compound  space group  method  result
Li₂GaAlSe₄  I4̄  r²SCAN  rms displacement along one axis at 0 K (Li) 0.094 Å; rms displacement along one axis at 0 K (Ga) 0.045 Å; rms displacement along one axis at 0 K (Al) 0.053 Å; rms displacement along one axis at 0 K (Se) 0.046 Å
Ba₂PCl  R3̄m  r2SCAN+rVV10  rms displacement along one axis at 0 K (Ba) 0.041 Å; rms displacement along one axis at 0 K (P) 0.057 Å; rms displacement along one axis at 0 K (Cl) 0.067 Å
Na₅SnP₃  P2₁/c  r²SCAN  rms displacement along one axis at 0 K (Na) 0.076 Å; rms displacement along one axis at 0 K (Sn) 0.039 Å; rms displacement along one axis at 0 K (P) 0.057 Å
ilmenite-type sodium bismuthate(V)  -  r²SCAN  rms displacement along one axis at 0 K (Na) 0.066 Å; rms displacement along one axis at 0 K (Bi) 0.030 Å; rms displacement along one axis at 0 K (O) 0.059 Å
Ba₂GeS₃F₂  Pnma  r²SCAN  rms displacement along one axis at 0 K (Ba) 0.038 Å; rms displacement along one axis at 0 K (Ge) 0.042 Å; rms displacement along one axis at 0 K (S) 0.056 Å; rms displacement along one axis at 0 K (F) 0.066 Å
HfCuGe₂  P4/nmm  r²SCAN  rms displacement along one axis at 0 K (Hf) 0.030 Å; rms displacement along one axis at 0 K (Cu) 0.043 Å; rms displacement along one axis at 0 K (Ge) 0.039 Å
Ag₂MgSiS₄  I4̄  r²SCAN  rms displacement along one axis at 0 K (Ag) 0.056 Å; rms displacement along one axis at 0 K (Mg) 0.061 Å; rms displacement along one axis at 0 K (Si) 0.049 Å; rms displacement along one axis at 0 K (S) 0.054 Å
Cs₃GaSe₃  P2₁/c  r2SCAN+rVV10  rms displacement along one axis at 0 K (Cs) 0.052 Å; rms displacement along one axis at 0 K (Ga) 0.046 Å; rms displacement along one axis at 0 K (Se) 0.052 Å